HSE06 on r2SCAN+rVV10 geometries gives wurtzite Al0.67Sc0.33N with Si on 8.33% of the cation sites and C on 8.33% of the anion sites (stress-free, one quasi-random Al28Sc16Si4C4N44 cell) (remark: this method missed its lab check) a theoretical band gap (counting any defect levels) of 3.09 eV.
LDA gives perovskite BaTiO3 with 1 Ti replaced by In and 1 O by F in a supercell of 8 formula units (most stable of the configurations tested, unstressed, P1 space group) (remark: not checked against measurements) a theoretical band gap of 2.13 eV.
HSE06 on r2SCAN+rVV10 geometries predicts that wz-ZnO:Li,Al with 25% Li and 25% Al as percentages of all cation sites (stress-free, Zn24Li12Al12O48 SQS supercell, one configuration) (remark: this method missed its lab check) has a theoretical band gap (counting any defect levels) of 2.78 eV.
LDA predicts that AlN with dual cation substitution by Ca (16.7%) and Si (16.7%) in the layered-hexagonal (h-BN-type) phase, layers held planar (εxx = εyy = -2% referred to the wurtzite phase's (0001) plane, one SQS realization, Al32Ca8Si8N48) (remark: the same calculation in HSE06 missed its lab check) has a theoretical band gap (counting any defect levels) of 1.21 eV.